Q: What does HSE06 give for substitutional Cd on the In site adjacent to substitutional Cd on the In site in ZB InP (charge -1, spin 1/2, about C2v symmetry, nucleus: In with 4 P at 2.55 to 2.56 Å, 10.54 Å from the atom with the most spin, mean of 2 alike) (remark: probably depends on the cell's size; rough, as it's sensitive to the k-mesh; the isotropic part lacks core polarization)?
A: The principal ¹¹⁵In hyperfine value (smallest in size) is -16.3 MHz, the principal ¹¹⁵In hyperfine value (middle in size) is -22.3 MHz and the principal ¹¹⁵In hyperfine value (largest in size) is -22.5 MHz.

Task: estimate the HSE06 result for Mo on In's site in bixbyite In2O3 in Ia-3 (charge +2, spin 1/2, on the In site with 6 O at a mean 2.19 Å, about C2 symmetry, nucleus: In with 6 O at 2.16 to 2.31 Å, 3.82 Å from the atom with the most spin, mean of 2 alike) (remark: rough, as it's sensitive to the k-mesh; the isotropic part lacks core polarization).
Answer: principal ¹¹⁵In hyperfine value (smallest in size) 7.74 MHz, principal ¹¹⁵In hyperfine value (middle in size) 7.93 MHz and principal ¹¹⁵In hyperfine value (largest in size) 9.78 MHz